Crystal; Symmetry; Case; Functional; Result
Cd6HgTe7; R3m; -3% uniaxial strain along [0001]; GGA-PBE; cell volume per atom 36.0 Å^3/atom
monoclinic Pb7SSe3Te3; Cm, monoclinic; -; GGA-PBEsol; formation energy per atom -0.45 eV per atom
rocksalt SmO; -; at 3 GPa; GGA-PBEsol; "average DOS within approximately ±0.2 eV of the Fermi level 3.612 states/eV per atom; mean Fermi velocity ⟨vF⟩ 0.591 10⁵ m/s; spin polarization ratio near the Fermi energy 95.73 %; maximum spin magnetic moment on a single atom 5.609 μB"
orthorhombic ordered AuCl0.5Br0.5; Amm2, orthorhombic; -; MS2; computed electronic band gap 0.00 eV